GaAlP₂ [P4̄m2, tetragonal] by PBEsol on HSE06 bands with spin–orbit coupling -> directionally averaged electron mobility at 300 K 231.2 cm² V⁻¹ s⁻¹, basal-plane electron mobility at 300 K 182.5 cm² V⁻¹ s⁻¹, μn (∥ c, T = 300 K) 328.5 cm² V⁻¹ s⁻¹, 300 K electron mobility averaged within the strain plane 182.5 cm² V⁻¹ s⁻¹, electron drift mobility at 300 K, perpendicular to the strain plane 328.5 cm² V⁻¹ s⁻¹, hole mobility μh at 300 K (averaged over directions) 132.9 cm² V⁻¹ s⁻¹